crystal & space group & system & method & energy of substitution [eV] \\
\hline
Cd1 Hg2 Te4 Zn1 & P$\bar{4}$2m, No. 111 & Mg on the Zn site, 1 out of 4 & hybrid DFT (HSE06) & -0.83 \\